Computed values

Within PBEsol, a Vac_Ru center in hexagonal close-packed Ru (remark: this method missed its lab check) is found to have a lowest eigenvalue of the elastic dipole tensor (positive for lattice expansion) of -9.3 eV, an intermediate eigenvalue of the elastic dipole tensor (positive for lattice expansion) of -8.9 eV and an elastic dipole tensor, max. principal value (> 0 for expansion) of -8.9 eV.

Within r²SCAN on r²SCAN+rVV10 geometries, a Si atom (bonded to 4 Cl) of intact adsorbed SiCl4 on bare Rh(111) slab (1.01 nm⁻² coverage) (remark: at best metastable, as a reacted form is lower) is found to have a Bader effective charge of silicon in the ground state of 2.88 e, a q_Bader(Si) with the core hole (hole charge included) of 1.98 e and a Bader electrons gained by the adsorbate upon core-hole creation (overestimates the charge transfer) of 0.84.

Within B2GP-PLYP-D3(BJ)//ωB97X-D3(BJ), the gas-phase dissociative electron attachment e⁻ + Mo(NtBu)2Cl2 → Mo(NtBu)Cl2 + NtBu⁻ (remark: not checked against measurements; the double hybrid and the other functionals disagree) is found to have a thermochemical threshold Eth(0 K) of 4.90 eV.

A Ruᵢ center in zinc-blende ZnSe (using elemental reference phases for the atomic chemical potentials) was studied in r²SCAN with HSE06 band edges (remark: a lower state may be missing; not checked against measurements), where its E_form (EF at midgap) equals 3.34 eV and its energetically most favorable charge state, Fermi level halfway between VBM and CBM equals 1 e.

Within rev-vdW-DF2, the band of the bend of SiH bonded to B and two Si (mixed with the wag of BH2 bonded to two Si; the lower in wavenumber of 2 such; one mode per cell) at the reacting site after the step BH3(g) + H* → BH2* + H2(g) (at a surface Si atom) on H:Si(001)-2×1 (computational cell 2.4 nm² in area) (remark: the product may have lower forms) is found to have a harmonic frequency of 543 cm^-1.

Substitutional Mg on the Ru site at the [001](110) unstable stacking fault in RuAl intermetallic in Pm3̄m, no. 221 was studied in PBEsol on r²SCAN geometries (remark: not checked against measurements; the straight path's top, though a path that relaxes sideways is lower), where its E_seg at the site nearest the fault plane, negative for binding equals -0.421 eV.

Within PBE0-D3(BJ)//ωB97X-D3(BJ), the MoO₂ + Cl⁺ + 2e⁻ channel in the electron ionization of gas-phase MoO₂Cl (remark: not checked against measurements) is found to have a thermochemical threshold Eth(0 K) of 17.50 eV.

A Ga atom (bonded to 4 O; 3.32 Å from the defect) at interstitial H (charge -1; as H on metal; nearest metals Ga at 1.5 Å, Ga at 3.0 Å, Ga at 3.1 Å, Ga at 3.1 Å and Ga at 3.2 Å) in amorphous Ga2O3 was studied in r²SCAN (remark: not checked against measurements; a learned potential made the glass; usually not the lowest form at this charge; without the cell's charged background, about 0.2 eV higher per unit of positive charge; with the core hole its sign may differ), where its initial-state ΔBE(Ga 1s) vs. the Ga mean in the defect-free film equals 0.05 eV and its initial-state Ga 1s core-level binding energy shift relative to the same atom in the defect-free structure equals -0.05 eV.

Within PBEsol on HSE06 geometries, a Si_Al center in wurtzite AlN in P6₃mc, no. 186 (charge 0, spin 1/2, about Cs symmetry, nucleus: Al with 4 N at 1.88 to 1.95 Å, 2.85 Å from the atom with the most spin, mean of 2 alike) (remark: this charge is never the stable one; the isotropic part lacks core polarization) is found to have a ²⁷Al isotropic hyperfine coupling constant of 18.7 MHz and a ²⁷Al anisotropic hyperfine constant b (A∥ = a + 2b) of 5.88 MHz.

Within r²SCAN, the asymmetric (1 0 0)/(3 2̄ 6) GB (θ = 77°) in NiSi with the MnP structure is found to have a V_exc per unit area of 0.15 angstrom, a nearest-neighbour Si–Si spacing (minimum) of 2.39 angstrom, a minimum Si-Ni distance of 2.14 angstrom and a nearest-neighbour Ni–Ni spacing (minimum) of 2.37 angstrom.

Y-substituted Al₀.₈₃Sc₀.₁₇N in the zinc blende structure, with an Y cation site fraction of 2.08% (fully relaxed Al₃₉Sc₈YN₄₈ supercell, one special quasi-random structure) was studied in r²SCAN (remark: not checked against measurements), where its a-axis lattice parameter equals 4.472 angstrom.

An S atom (bonded to C and S; one of 2 alike) of gaseous dimethyl disulfide (Me2S2) (molecule in vacuo) was studied in r²SCAN on r²SCAN+rVV10 geometries, where its Bader effective charge of sulfur in the ground state equals -0.02 e and its q_Bader(S) with the core hole (hole charge included) equals 0.02 e.